Simulation summary

Calculations on tetragonal MgCdSn2As4 (No. 82) with r2SCAN yield a density of 5.00 g/cm³, an energy above competing phases of 0 meV/atom and a cohesive energy of 2.91 eV/atom.

Calculations on orthorhombic CaIn2O4 (No. 62) with r2SCAN yield a density of 6.30 g/cm³, an energy above competing phases of -23 meV/atom and a cohesive energy of 4.87 eV/atom.

Calculations on rhombohedral Ga3O3N (No. 166) with r2SCAN+rVV10 yield a density of 6.33 g/cm³, an energy above competing phases of 42 meV/atom and a cohesive energy of 4.90 eV/atom.

Calculations on Ti2SnO6 (P-31m) with r2SCAN+rVV10 yield a density of 5.36 g/cm³, an energy above competing phases of 39 meV/atom and a cohesive energy of 6.24 eV/atom.

With r2SCAN+rVV10, we obtain for tetragonal MgHg4Te5 (No. 119) a density of 7.06 g/cm³, an energy above competing phases of 7 meV/atom and a cohesive energy of 2.06 eV/atom.

Calculations on orthorhombic CdAlSbTe (No. 31) with r2SCAN yield a density of 5.02 g/cm³, an energy above competing phases of 9 meV/atom and a cohesive energy of 2.78 eV/atom.

Calculations on Ti3ZnN (P4/mbm) with r2SCAN yield a density of 5.43 g/cm³, a cohesive energy of 5.05 eV/atom and a states at Fermi level of 0.648 per eV per atom.

With r2SCAN, we obtain for cubic PaZrTc2 (No. 225) a density of 11.39 g/cm³, an energy above competing phases of 55 meV/atom, a cohesive energy of 6.49 eV/atom and a states at Fermi level of 0.69 per eV per atom.

With r2SCAN+rVV10, we obtain for tetragonal Ba2ZrS4 (No. 138) a density of 4.23 g/cm³, an energy above competing phases of -2 meV/atom and a cohesive energy of 5.50 eV/atom.

With r2SCAN, we obtain for tetragonal ZrNbN2 (No. 123) a density of 7.74 g/cm³, an energy above competing phases of 134 meV/atom, a cohesive energy of 6.92 eV/atom and a states at Fermi level of 0.44 per eV per atom.

Calculations on orthorhombic Fe5Co6Al (No. 71) with r2SCAN yield a density of 7.97 g/cm³, an energy above competing phases of 1 meV/atom, a cohesive energy of 4.89 eV/atom and a states at Fermi level of 0.19 per eV per atom.

With optB86b-vdW, we obtain for HfTeSe (P3m1) a density of 7.78 g/cm³, an energy above competing phases of 6 meV/atom and a states at Fermi level of 0.20 per eV per atom.